First-principles data

1. amorphous InGaZnO4 of low density (4.75 g/cm³), O atom (bonded to 2 In and 1 Ga at 1.84 to 2.21 Å), defect-free, quenched sample 6: LAK on r2SCAN geometries (remark: such values missed their lab check; a learned potential made the glass) ¹⁷O QCC (C_Q) 5.70 MHz